- amorphous In-Ga-O with In:Ga = 2:1, In atom (bonded to 6 O at 2.13 to 2.37 Å), non-defective cell, melt-quench realization 5: LAK on r2SCAN geometries (remark: such values missed their lab check, which had only other elements; a learned potential made the glass) ¹¹⁵In nuclear quadrupole coupling constant (C_Q) 220 MHz
- amorphous mixed oxide of indium, gallium and zinc in the atomic proportions 3:2:1, In atom (bonded to 6 O; to 5 O without the defect; 2.52 Å from the defect) at interstitial H (charge +1; as a hydroxyl; nearest metals In at 2.5 Å, Zn at 2.5 Å, Zn at 2.8 Å, In at 2.9 Å and In at 3.0 Å): LAK on r2SCAN geometries (remark: such values missed their lab check, which had only other elements; a learned potential made the glass) ¹¹⁵In nuclear quadrupole coupling constant (C_Q) 175 MHz
- amorphous mixed oxide of indium, gallium and zinc in the atomic proportions 5:1:6, In atom (bonded to 5 O; 2.70 Å from the defect) at interstitial H (charge -1; as a hydroxyl; nearest metals Zn at 2.4 Å, Zn at 2.4 Å, In at 2.6 Å, In at 2.7 Å and Ga at 3.1 Å): HSE06 on r2SCAN geometries (remark: such values missed their lab check, which had only other elements; a learned potential made the glass; it may ionize in a larger cell; metals trap two of the electrons, and in HSE06 such forms are almost never as stable as charge +1; the sign means little, as η is near 1) ¹¹⁵In nuclear quadrupole coupling constant (C_Q) 270 MHz
- amorphous In-Ga-O with In:Ga = 3:1, In atom (bonded to 5 O; 2.68 Å from the defect) at interstitial H (charge +1; as a hydroxyl; nearest metals In at 2.7 Å, In at 2.7 Å, In at 2.8 Å, In at 2.9 Å and In at 3.0 Å): HSE06 on r2SCAN geometries (remark: such values missed their lab check, which had only other elements; a learned potential made the glass; includes a lasting rearrangement of the glass) ¹¹⁵In nuclear quadrupole coupling constant (C_Q) 190 MHz
- amorphous In-Ga-Zn oxide (In:Ga:Zn = 10:1:1), In atom (bonded to 6 O at 2.07 to 2.56 Å), defect-free, quenched sample 5: LAK on r2SCAN geometries (remark: such values missed their lab check, which had only other elements; a learned potential made the glass) ¹¹⁵In nuclear quadrupole coupling constant (C_Q) -197 MHz
- amorphous In-Zn-O with In:Zn = 5:1, In atom (bonded to 6 O; 2.57 Å from the defect) at interstitial H (charge -1; as a hydroxyl; nearest metals Zn at 2.2 Å, In at 2.3 Å, In at 2.6 Å, In at 2.8 Å and In at 3.4 Å): r²SCAN (remark: such values missed their lab check, which had only other elements; a learned potential made the glass; it may ionize in a larger cell; metals trap two of the electrons, and in HSE06 such forms are almost never as stable as charge +1) ¹¹⁵In nuclear quadrupole coupling constant (C_Q) 235 MHz, quadrupolar asymmetry parameter ηQ 0.41
- amorphous mixed oxide of indium, gallium and zinc in the atomic proportions 4:1:1, In atom (bonded to 5 O at 2.06 to 2.47 Å), non-defective cell, melt-quench realization 6: LAK on r2SCAN geometries (remark: such values missed their lab check, which had only other elements; a learned potential made the glass) ¹¹⁵In nuclear quadrupole coupling constant (C_Q) -185 MHz
- amorphous In-Ga-Zn oxide (In:Ga:Zn = 1:2:1), In atom (bonded to 5 O; to 6 O without the defect; 3.36 Å from the defect) at an O vacancy (charge 0; the missing O was bonded to 1 In and 2 Ga; nearest metals Ga at 1.4 Å, Ga at 1.5 Å, In at 3.3 Å, In at 3.4 Å and Ga at 3.5 Å): LAK on r2SCAN geometries (remark: such values missed their lab check, which had only other elements; a learned potential made the glass; includes a lasting rearrangement of the glass) ¹¹⁵In nuclear quadrupole coupling constant (C_Q) -297 MHz
- amorphous In-Ga-O with In:Ga = 1:1, In atom (bonded to 6 O; 3.99 Å from the defect) at interstitial H (charge -1; as H on metal; nearest metals Ga at 1.7 Å, In at 1.9 Å, Ga at 2.9 Å, Ga at 3.0 Å and In at 3.5 Å): LAK on r2SCAN geometries (remark: such values missed their lab check, which had only other elements; a learned potential made the glass; usually not the lowest form at this charge) ¹¹⁵In nuclear quadrupole coupling constant (C_Q) -130 MHz
- amorphous In2O3, In atom (bonded to 6 O at 2.10 to 2.29 Å) (the higher in coupling of 2 such), defect-free, quenched sample 7: LAK on r2SCAN geometries (remark: such values missed their lab check, which had only other elements; a learned potential made the glass) ¹¹⁵In nuclear quadrupole coupling constant (C_Q) 257 MHz
- amorphous In-Zn-O with In:Zn = 1:1, In atom (bonded to 5 O; to 6 O without the defect; 3.53 Å from the defect) at an O vacancy (charge +2; the missing O was bonded to 3 In and 1 Zn; nearest metals In at 2.0 Å, Zn at 2.2 Å, In at 2.4 Å, In at 2.5 Å and In at 3.5 Å): r²SCAN (remark: such values missed their lab check, which had only other elements; a learned potential made the glass; the sign means little, as η is near 1) ¹¹⁵In nuclear quadrupole coupling constant (C_Q) 186 MHz, quadrupolar asymmetry parameter ηQ 0.93
- amorphous In-Zn-O with In:Zn = 1:2, In atom (bonded to 5 O; to 4 O without the defect; 3.22 Å from the defect) at an O vacancy (charge +2; the missing O was bonded to 1 In and 3 Zn; nearest metals Zn at 1.6 Å, Zn at 2.2 Å, Zn at 2.2 Å, In at 3.2 Å and In at 3.3 Å): LAK on r2SCAN geometries (remark: such values missed their lab check, which had only other elements; a learned potential made the glass; includes a lasting rearrangement of the glass) ¹¹⁵In nuclear quadrupole coupling constant (C_Q) 185 MHz